{"formula": "CdIn2HfO6", "sg": "P-6m2", "xc": "DFT-LDA", "electronic density of states near the Fermi level (within about 0.2 eV) [states/eV per atom]": 0.113}
{"formula": "CrIr4", "sg": "I4/m", "case": "in the CrCo4 lattice", "xc": "r2SCAN meta-GGA", "electronic density of states near the Fermi level (within about 0.2 eV) [states/eV per atom]": 0.603}